Within r²SCAN+D3(BJ), an atomically thin sheet of palladium tantalum niobium sulfide (PdTaNbS$_6$) [Cm, monoclinic] (1 layer) is found to have a vacuum work function of 5.68 eV.
L12 PtNi3 [Pm-3m] was studied in DFT (LDA), where its average DOS within approximately ±0.2 eV of the Fermi level equals 1.755 states/eV per atom, its spin polarization near the Fermi level equals -64.16 % and its maximum local spin moment equals 0.631 Bohr magnetons.